DFT results

PBEsol run on tetragonal CaCuO2 [P4/mmm], Hf dopant on a Ca site, 1 in 8 (remark: doubtful) finished: ΔE_sub = -1.84 eV
HSE12s run on Y2ZnIn [Fm-3m], neutral Y vacancy, 32-atom cell finished: N(E) within ~0.4 eV of EF = 0.567 states/eV per atom
r2SCAN+rVV10 run on tetragonal ordered Ge0.25Si0.75 [P-4m2], P dopant on a Si site (site 3 of 4), 1 in 24 finished: ΔE_sub = 0.26 eV
PBEsol run on trigonal RhCoNiAl3(11-20) surface [P3m1], 6.1 Å film finished: theoretical E_gap = 0.00 eV
PBEsol run on orthorhombic Rb7Au5O2 [Immm], F dopant on an O site, 1 in 4 finished: mean separation between the doped site and its nearest neighbour (NN) = 2.092 Å
r2SCAN+SOC run on cubic BaPdP [P213], neutral missing P atom, 24-atom cell, from the pure elements (remark: doubtful: it includes the strain energy of another functional's geometry) finished: energy of formation = 2.87 eV
rVV10 run on 1T-PtS2, Li dopant on a Pt site, 1 in 9 (remark: doubtful) finished: net μ_spin per cell = 0.480 Bohr magnetons, maximum site-projected spin moment = 0.051 Bohr magnetons
rev-vdW-DF2 run on monoclinic ordered W0.25Mo0.75Se2 [Cm] finished: V/N = 20.5 A^3/atom